DFT results

According to r²SCANh, LiThNSe [R-3m] has a ΔH_f of -1.95 eV atom⁻¹. At the r2SCAN meta-GGA level, Na2Pt2In [P4/mbm] shows a ΔH_f of -0.36 eV atom⁻¹. At the HSE06 hybrid DFT level, MgBe2(PO4)2 [C2] shows a ΔH_f of -2.63 eV atom⁻¹. At the GGA-PBE level, crednerite CuMnO2 shows a ΔH_f of -1.20 eV atom⁻¹. At the r2SCAN meta-GGA level, NH4FeS2 [I-42d] shows a ΔH_f of -0.44 eV atom⁻¹. At the r2SCAN meta-GGA level, Cr2UO6 [P-31m] shows a ΔH_f of -2.81 eV atom⁻¹. According to GGA-PBE, CsSO3 [P63mc] has a ΔH_f of -1.65 eV atom⁻¹. At the r²SCAN+U level, Mn7SiO12 [P42/nmc] shows a ΔH_f of -2.20 eV atom⁻¹. As measured, Mn7SiO12 (braunite, I41/acd) has a formation enthalpy of -4260 kJ/mol (298.15 K). According to r2SCAN meta-GGA, Nb4AlC3 MAX phase has a ΔH_f of -0.65 eV atom⁻¹. At the GGA-PBE level, Mg5AsN2I [P4/mmm] shows a ΔH_f of -0.64 eV atom⁻¹. At the r2SCAN meta-GGA level, FeNiB2 [Pmn21] shows a ΔH_f of -0.24 eV atom⁻¹. At the GGA-PBEsol level, BaAl2Si2 [I4/mmm] shows a ΔH_f of -0.34 eV atom⁻¹. According to r²SCAN+rVV10, In3Te4 [R-3m] has a ΔH_f of -0.40 eV atom⁻¹. According to r²SCANh, KNa2BN2 [I4/mmm] has a ΔH_f of -0.65 eV atom⁻¹. According to r²SCAN+rVV10, CsFeBr4 [I41/a] has a ΔH_f of -1.19 eV atom⁻¹. At the r2SCAN meta-GGA level, TiV2B2C [Pmmn] shows a ΔH_f of -0.91 eV atom⁻¹.